Crystal, Space group, Case, Method, Result
MgSiAsP, I212121, -, PET-OMat-S (machine-learned potential), bulk modulus B_0 64 GPa
B19 TiPt, Pmma, uniaxially strained by +3% along [001], r²SCAN, softest optical mode frequency at q = 0 (negative if unstable) 65.87 cm-1